{"compound": "W9Si", "space_group": "P4/mmm", "method": "DFT-r2SCAN", "formation energy from the elements [eV per atom]": 0.05}
{"compound": "Ni2Na3O6", "space_group": "C2/m, no. 12", "method": "DFT-r2SCAN", "εp of occupied O states [eV]": -2.61}